Calculations on an S atom (in CH3O3S; bonded to 3 O and C; accepting an H bond from O) of reacted MeSO3H (split into CH3O3S (on Cu) and H (on O)) on bare, unpassivated (111) Cu₂O (coverage 0.81 per nm²) with HSE06 ΔSCF on r2SCAN+rVV10 geometries (remark: not checked against measurements; another termination may be more stable; the surface is metastable, as it has a lower form; includes a rearrangement of the slab; other products may be lower; less sure, as electrons probably drifted into a level that the hole pulls down) yield a S 2p3/2 XPS chemical shift vs. gas-phase CH3SO3H (S bonded to 3 O and C) of -1.66 eV.

With r2SCAN ΔSCF on r2SCAN+rVV10 geometries, we obtain for an S atom (in SH; bonded to H, and to 2 In of the surface) of reacted H2S (split into SH (on In) and H (on O)) on uncovered (111) face of In₂O₃ in its bixbyite form (coverage 0.56 per nm²) (remark: not checked against measurements; other products may be lower) a sulfur 2p3/2 core-electron binding energy shift (ΔCEBE) from S bonded to 2 H in gaseous H₂S of -2.84 eV, an initial-state component of the S 2p3/2 binding energy shift with respect to S coordinated by 2 H atoms in gaseous H₂S of -0.11 eV and a S 2p3/2 core-level shift minus its initial-state part, relative to S bonded to 2 H in gas-phase H₂S of -2.73 eV.

Calculations on an S atom (bonded to H and C, and to Hf of the surface; donating an H bond to O) of intact adsorbed BuSH on clean m-HfO₂(1̄11) (coverage 0.76 per nm²) with r2SCAN ΔSCF on r2SCAN+rVV10 geometries (remark: not checked against measurements) yield a core-level S 2p3/2 binding-energy shift (relative to S bonded to H and C in gaseous BuSH) of -0.63 eV, an initial-state part of the S 2p3/2 shift (relative to S bonded to H and C in gaseous BuSH) of 0.99 eV and a final-state (screening) part of the S 2p3/2 shift (relative to S bonded to H and C in gaseous BuSH) of -1.62 eV.

Calculations on an S atom (bonded to H and C, and to Ni of the surface) of intact adsorbed BuSH on clean NiSi(010) (Pnma setting, b the shortest axis) (coverage 0.89 per nm²) with r2SCAN ΔSCF on r2SCAN+rVV10 geometries (remark: not checked against measurements; the thin slab distorts; the surface is metastable, as it has a lower form; at best metastable, as a reacted form is lower) yield a core-level S 2p3/2 binding-energy shift (relative to S bonded to H and C in gaseous BuSH, after adding the adsorbate-free surface's work function) of -0.65 eV, an initial-state part of the S 2p3/2 shift (relative to S bonded to H and C in gaseous BuSH, after adding the adsorbate-free surface's work function) of 2.01 eV and a final-state (screening) part of the S 2p3/2 shift (relative to S bonded to H and C in gaseous BuSH, after adding the adsorbate-free surface's work function) of -2.66 eV.

With r2SCAN ΔSCF on r2SCAN+rVV10 geometries, we obtain for an S atom (bonded to 2 Si and Ti of the surface) of reacted SOCl2 (split into S (on Si and Ti), O (on Si and Ti) and 2 × Cl (on Ti)) on bare C54-TiSi2(001) (coverage 0.64 per nm²) (remark: not checked against measurements; the thin slab distorts; the surface is metastable, as it has a lower form; other products may be lower) a S 2p3/2 CLS after adding the surface's pre-adsorption work function (ref. S bonded to O and 2 Cl in SOCl₂ gas) of -8.49 eV, an initial-state part of the S 2p3/2 shift (relative to S bonded to O and 2 Cl in gaseous SOCl2, after adding the adsorbate-free surface's work function) of -4.93 eV and a final-state (screening) part of the S 2p3/2 shift (relative to S bonded to O and 2 Cl in gaseous SOCl2, after adding the adsorbate-free surface's work function) of -3.56 eV.

With r2SCAN ΔSCF on r2SCAN+rVV10 geometries, we obtain for an S atom (in C2H5S; bonded to C, and to Zn of the surface; accepting 2 H bonds from O) of reacted EtSH (split into C2H5S (on Zn) and H2O (with OH from the slab, with no bond to the surface)) on hydroxylated wurtzite ZnO(101̄0), with 3.0 terminal OH, 3.0 bridging OH and 3.0 H₂O per nm² of surface (coverage 0.75 per nm²) (remark: not checked against measurements; other products may be lower) a S 2p3/2 binding energy shift vs. S bound to H and C in gaseous EtSH of -2.98 eV, an initial-state part of the S 2p3/2 shift (relative to S bonded to H and C in gaseous EtSH) of -0.89 eV and a final-state (screening) part of the S 2p3/2 shift (relative to S bonded to H and C in gaseous EtSH) of -2.09 eV.